Simulation summary

| Formula | Case | Theory | Remark | Result |
|---|---|---|---|---|
| a-In–Ga–Zn–O with cation ratio In:Ga:Zn = 2:1:2 | O atom (bonded to 1 In, 1 Ga and 2 Zn at 1.88 to 2.27 Å), pristine, quenched model 5 | LAK on r2SCAN geometries | such values missed their lab check; a learned potential made the glass; the sign means little, as η is near 1 | NQCC C_Q for ¹⁷O -2.53 MHz |
| a-In–Ga–Zn–O with cation ratio In:Ga:Zn = 1:3:2 | O atom (neighbours Ga at 1.86 Å (which has 4 O), Ga at 1.90 Å (4 O), Zn at 2.08 Å (5 O); 2.82 Å from the defect) at an O vacancy holding one H (charge +1; as H on metal; the missing O was bonded to 2 Ga and 1 Zn; nearest metals Ga at 1.8 Å, Zn at 2.0 Å, Ga at 2.8 Å, Zn at 3.3 Å and Ga at 3.5 Å) | LAK on r2SCAN geometries | such values missed their lab check; a learned potential made the glass; includes a lasting rearrangement of the glass | NQCC C_Q for ¹⁷O 5.67 MHz; EFG asymmetry parameter η 0.39 |